compound & system & method & remark & (+5/+4) charge transition level above the VBM of amorphous In$_2$O$_3$ [eV] \\
\hline
an O vacancy with 2 N in place of 2 O beside it near the interface of amorphous HfO2 on amorphous In2O3 & 2.0 Å into the amorphous HfO2 from interface 1 & TASK & one site in one model; a metastable level in HSE06; a nearby site is lower; a lower state of another sort isn't counted; includes a wider rearrangement of the stack; an unsure charge correction; the same calculation in HSE06 missed its lab check & 0.98 \\